DFT results

Formula & Space group & Functional & Density of states within about 0.2 eV of the Fermi energy [states/eV per atom] & Average band velocity magnitude at E$_F$ [10⁵ m/s] \\
\hline
Rh2ZnSi & P4/mmm & MS-PBEl & 0.333 & 5.656 \\